Simulation summary

a-InGaZnO (In:Ga:Zn = 2:1:1), O atom (bonded to 2 In and 1 Ga; 3.83 Å from the defect) at an O vacancy (charge 0; the missing O was bonded to 3 In and 1 Zn; nearest metals Zn at 1.5 Å, In at 2.1 Å, In at 2.1 Å, In at 2.6 Å and In at 3.5 Å) / LAK on r²SCAN geometries (remark: such values missed their lab check; a learned potential made the glass; it may ionize in a larger cell) / C_Q (e²qQ/h) of ¹⁷O: 4.95 MHz
a-InGaZnO (In:Ga:Zn = 5:1:6), O atom (bonded to 2 In and 1 Ga; 1.58 Å from the defect) at interstitial H (charge +1; as a hydroxyl; nearest metals Zn at 2.4 Å, Zn at 2.4 Å, In at 2.6 Å, Ga at 2.7 Å and In at 2.9 Å) / HSE06 on r²SCAN geometries (remark: such values missed their lab check; a learned potential made the glass) / C_Q (e²qQ/h) of ¹⁷O: 3.20 MHz
a-InGaZnO (In:Ga:Zn = 10:1:1), O atom (bonded to 4 In; 3.00 Å from the defect) at interstitial H (charge -1; as a hydroxyl; nearest metals In at 2.7 Å, In at 2.8 Å, Zn at 2.9 Å, In at 3.2 Å and In at 3.3 Å) / LAK on r²SCAN geometries (remark: such values missed their lab check; a learned potential made the glass; it may ionize in a larger cell; metals trap two of the electrons, and in HSE06 such forms are almost never as stable as charge +1) / C_Q (e²qQ/h) of ¹⁷O: 2.45 MHz
amorphous Ga2O3, O atom (bonded to 3 Ga at 1.85 to 1.95 Å) (the 3rd highest in coupling of 3 such), defect-free, quenched sample 6 / LAK on r²SCAN geometries (remark: such values missed their lab check; a learned potential made the glass) / C_Q (e²qQ/h) of ¹⁷O: 2.08 MHz
amorphous In-Ga-Zn oxide (In:Ga:Zn = 2:3:1), O atom (bonded to 2 In and 2 Ga; to 1 In and 2 Ga without the defect; 3.02 Å from the defect) at an O vacancy (charge +2; the missing O was bonded to 1 In and 2 Ga; nearest metals Ga at 1.9 Å, Ga at 2.3 Å, In at 2.5 Å, In at 3.0 Å and Ga at 3.2 Å) / LAK on r²SCAN geometries (remark: such values missed their lab check; a learned potential made the glass) / C_Q (e²qQ/h) of ¹⁷O: -2.26 MHz
Ga-Zn-O in the amorphous phase (Ga:Zn at. ratio 2:1), O atom (bonded to 3 Ga and 1 Zn; 3.28 Å from the defect) at interstitial H (charge +1; as a hydroxyl; nearest metals Ga at 2.4 Å, Ga at 2.5 Å, Zn at 2.5 Å, Ga at 2.6 Å and Ga at 3.4 Å) / LAK on r²SCAN geometries (remark: such values missed their lab check; a learned potential made the glass; includes a lasting rearrangement of the glass; the sign means little, as η is near 1) / C_Q (e²qQ/h) of ¹⁷O: 2.08 MHz
In-Zn-O in the amorphous phase (In:Zn at. ratio 2:1), O atom (bonded to 2 In and 1 Zn; 2.63 Å from the defect) at an O vacancy holding one H (charge +1; as H on metal; the missing O was bonded to 3 In and 1 Zn; nearest metals In at 2.1 Å, Zn at 2.4 Å, In at 2.6 Å, In at 2.7 Å and In at 3.0 Å) / HSE06 on r²SCAN geometries (remark: such values missed their lab check; a learned potential made the glass; includes a lasting rearrangement of the glass) / C_Q (e²qQ/h) of ¹⁷O: -2.72 MHz
a-InGaZnO (In:Ga:Zn = 3:1:1), O atom (bonded to 1 In and 2 Zn; 3.94 Å from the defect) at interstitial H (charge -1; as H on metal; nearest metals Zn at 1.6 Å, In at 2.3 Å, In at 2.6 Å, Zn at 3.7 Å and Ga at 3.7 Å) / r2SCAN (remark: such values missed their lab check; a learned potential made the glass; usually not the lowest form at this charge; includes a lasting rearrangement of the glass) / C_Q (e²qQ/h) of ¹⁷O: 4.36 MHz / asymmetry parameter η of the electric field gradient tensor: 0.45
a-InGaZnO (In:Ga:Zn = 1:1:2), O atom (bonded to 1 In, 1 Ga and 1 Zn at 1.85 to 2.08 Å), pristine structure from quench run 7 / LAK on r²SCAN geometries (remark: such values missed their lab check; a learned potential made the glass) / C_Q (e²qQ/h) of ¹⁷O: 3.60 MHz
Ga-Zn-O in the amorphous phase (Ga:Zn at. ratio 1:5), O atom (bonded to 1 Ga and 2 Zn; 3.02 Å from the defect) at an O vacancy (charge +2; the missing O was bonded to 1 Ga and 3 Zn; nearest metals Zn at 1.8 Å, Zn at 2.1 Å, Zn at 2.3 Å, Ga at 2.5 Å and Zn at 3.2 Å) / HSE06 on r²SCAN geometries (remark: such values missed their lab check; a learned potential made the glass) / C_Q (e²qQ/h) of ¹⁷O: 4.80 MHz
In-Ga-O in the amorphous phase (In:Ga at. ratio 2:1), O atom (bonded to 4 In at 2.09 to 2.46 Å), pristine structure from quench run 6 / r²SCAN with semicore states (remark: such values missed their lab check; a learned potential made the glass) / C_Q (e²qQ/h) of ¹⁷O: -2.80 MHz
In-Zn-O in the amorphous phase (In:Zn at. ratio 1:3), O atom (bonded to 1 In and 3 Zn; 2.70 Å from the defect) at an O vacancy (charge +2; the missing O was bonded to 2 In and 2 Zn; nearest metals Zn at 2.3 Å, Zn at 2.4 Å, In at 2.5 Å, In at 2.6 Å and Zn at 2.9 Å) / LAK on r²SCAN geometries (remark: such values missed their lab check; a learned potential made the glass) / C_Q (e²qQ/h) of ¹⁷O: 1.81 MHz
Ga-Zn-O in the amorphous phase (Ga:Zn at. ratio 5:1), O atom (bonded to 2 Ga and 1 Zn; 3.64 Å from the defect) at an O vacancy (charge +2; the missing O was bonded to 3 Ga; nearest metals Ga at 1.6 Å, Ga at 2.2 Å, Ga at 2.6 Å, Ga at 3.3 Å and Ga at 3.4 Å) / LAK on r²SCAN geometries (remark: such values missed their lab check; a learned potential made the glass; includes a lasting rearrangement of the glass) / C_Q (e²qQ/h) of ¹⁷O: 4.73 MHz
amorphous In-Ga-Zn oxide (In:Ga:Zn = 2:1:2), O atom (bonded to 2 In, 1 Ga and 1 Zn; 3.42 Å from the defect) at an O vacancy holding one H (charge -1; as H on metal; the missing O was bonded to 3 In and 1 Zn; nearest metals In at 1.8 Å, In at 2.2 Å, Zn at 2.2 Å, In at 2.3 Å and Zn at 3.7 Å) / r2SCAN (remark: such values missed their lab check; a learned potential made the glass; it may ionize in a larger cell; metals trap two of the electrons, and in HSE06 such forms are almost never as stable as charge +1) / C_Q (e²qQ/h) of ¹⁷O: -2.24 MHz / asymmetry parameter η of the electric field gradient tensor: 0.18
a-InGaZnO (In:Ga:Zn = 4:1:1), O atom (bonded to 4 In; 2.65 Å from the defect) at an O vacancy with one H 3.5 Å away (charge -1; as H on metal; the missing O was bonded to 2 In and 1 Ga; the metals nearest to the vacant site are In at 1.7 Å, In at 1.8 Å, In at 2.1 Å, In at 3.0 Å and In at 3.6 Å) / LAK on r²SCAN geometries (remark: such values missed their lab check; a learned potential made the glass; it may ionize in a larger cell; metals trap two of the electrons, and in HSE06 such forms are almost never as stable as charge +1) / C_Q (e²qQ/h) of ¹⁷O: 1.79 MHz
Ga-Zn-O in the amorphous phase (Ga:Zn at. ratio 1:1), O atom (bonded to 1 Ga and 2 Zn; 3.43 Å from the defect) at interstitial H (charge +1; as a hydroxyl; nearest metals Zn at 2.3 Å, Ga at 2.6 Å, Ga at 2.6 Å, Zn at 2.6 Å and Zn at 2.7 Å) / HSE06 on r²SCAN geometries (remark: such values missed their lab check; a learned potential made the glass) / C_Q (e²qQ/h) of ¹⁷O: 6.03 MHz
amorphous InGaZnO4, O atom (bonded to 1 In, 1 Ga and 1 Zn; 3.28 Å from the defect) at an O vacancy holding one H (charge -1; as H on metal; the missing O was bonded to 2 In, 1 Ga and 1 Zn; nearest metals In at 1.8 Å, Zn at 1.9 Å, Ga at 2.3 Å, In at 2.6 Å and Zn at 3.0 Å) / HSE06 on r²SCAN geometries (remark: such values missed their lab check; a learned potential made the glass; it may ionize in a larger cell; metals trap two of the electrons, and in HSE06 such forms are almost never as stable as charge +1) / C_Q (e²qQ/h) of ¹⁷O: 4.29 MHz
amorphous In-Ga oxide (In:Ga = 3:1), O atom (bonded to 2 In and 1 Ga; 2.23 Å from the defect) at an O vacancy (charge +2; the missing O was bonded to 3 In and 1 Ga; nearest metals Ga at 2.0 Å, In at 2.3 Å, In at 2.7 Å, In at 2.8 Å and In at 3.1 Å) / r2SCAN (remark: such values missed their lab check; a learned potential made the glass) / C_Q (e²qQ/h) of ¹⁷O: -4.22 MHz / asymmetry parameter η of the electric field gradient tensor: 0.84
amorphous In-Ga oxide (In:Ga = 1:1), O atom (bonded to 1 In and 2 Ga; 3.45 Å from the defect) at interstitial H (charge +1; as a hydroxyl; nearest metals In at 2.6 Å, In at 2.6 Å, In at 3.0 Å, In at 3.4 Å and In at 3.4 Å) / LAK on r²SCAN geometries (remark: such values missed their lab check; a learned potential made the glass) / C_Q (e²qQ/h) of ¹⁷O: 6.42 MHz
a-InGaZnO (In:Ga:Zn = 3:2:1), O atom (bonded to 1 In and 2 Ga; 2.57 Å from the defect) at interstitial H (charge -1; as H on metal; nearest metals Ga at 1.7 Å, Zn at 1.7 Å, Ga at 2.4 Å, In at 2.9 Å and In at 2.9 Å) / HSE06 on r²SCAN geometries (remark: such values missed their lab check; a learned potential made the glass; usually not the lowest form at this charge) / C_Q (e²qQ/h) of ¹⁷O: 4.29 MHz
a-InGaZnO (In:Ga:Zn = 1:3:6), O atom (bonded to 2 Ga and 1 Zn; 2.64 Å from the defect) at an O vacancy with one H 3.7 Å away (charge -1; as H on metal; the missing O was bonded to 1 Ga and 3 Zn; the metals nearest to the vacant site are Ga at 1.3 Å, Ga at 1.7 Å, Zn at 2.3 Å, Zn at 3.3 Å and Zn at 3.4 Å) / r2SCAN (remark: such values missed their lab check; a learned potential made the glass; metals trap two of the electrons, and in HSE06 such forms are almost never as stable as charge +1) / C_Q (e²qQ/h) of ¹⁷O: 5.80 MHz / asymmetry parameter η of the electric field gradient tensor: 0.60
a-InGaZnO (In:Ga:Zn = 1:3:2), O atom (bonded to 1 In, 1 Ga and 1 Zn; 3.07 Å from the defect) at interstitial H (charge +1; as a hydroxyl; nearest metals Zn at 2.5 Å, Zn at 2.5 Å, In at 2.6 Å, In at 2.7 Å and In at 2.8 Å) / HSE06 on r²SCAN geometries (remark: such values missed their lab check; a learned potential made the glass) / C_Q (e²qQ/h) of ¹⁷O: 4.15 MHz
In-Zn-O in the amorphous phase (In:Zn at. ratio 5:1), O atom (bonded to 4 In at 2.05 to 2.32 Å), pristine structure from quench run 4 / LAK on r²SCAN geometries (remark: such values missed their lab check; a learned potential made the glass) / C_Q (e²qQ/h) of ¹⁷O: -2.68 MHz
a-InGaZnO (In:Ga:Zn = 2:1:3), O atom (bonded to 1 In, 1 Ga and 2 Zn at 1.86 to 2.25 Å), pristine structure from quench run 6 / LAK on r²SCAN geometries (remark: such values missed their lab check; a learned potential made the glass) / C_Q (e²qQ/h) of ¹⁷O: -2.39 MHz